DFT results

| formula | method | W z-coordinate relative to the top atoms of the clean slab (positive towards vacuum) [Å] | off-site relaxation distance of tungsten [Å] | minimum W–Ta interatomic distance [Å] | W Bader charge [e] | maximum host-atom displacement [Å] |
|---|---|---|---|---|---|---|
| W substituting for one Ta atom at a depth of 4.6 Å in Ta(110) | rev-vdW-DF2 | -4.60 | 0.02 | 2.82 | -0.77 | 0.06 |